| Compound | Space group | System | Method | Remark | Result |
|---|---|---|---|---|---|
| KMnVF6 | P312 | (11-20) surface plane, 8.2 Å slab | r2SCAN+rVV10 | - | ionization energy 5.24 eV |
| ReB2-type ruthenium diboride | - | (10-10) surface plane, 10.0 Å slab | v2-sregTM | - | density of states within about 0.2 eV of the Fermi level 0.367 states/eV per atom |
| L12 TiPt3 | Pm-3m | La substituting for Ti, 1 in 8 | SevenNet-l3i5 (machine-learned potential) | - | substitution energy 0.42 eV |
| Ti2Co3Al | Cmmm | - | PET-OMat-S (machine-learned potential) | - | energy of formation -0.50 eV/atom |
| TiW2 | I4/mmm | neutral W-on-Ti antisite (WTi), W-rich environment, 27 atoms per supercell | HSE06 | doubtful: it includes the strain energy of another functional's geometry | defect formation energy -0.40 eV |
| Ta4RhGa | I422 | - | BLYP | - | theoretical band gap 0.00 eV |
| RhPt5In2 | Pbam | neutral Pt monovacancy (VPt) (site 3 of 3), 32 atoms per supercell | SCAN | - | density of states within about 0.4 eV of the Fermi level 0.708 states/eV per atom |
| Na2SrO2 | P-3m1 | neutral Na monovacancy (VNa), 45 atoms per supercell | r2SCAN | - | mean outward shift of the defect site's first shell of neighbours -0.019 Å; largest shift of a host atom 0.270 Å |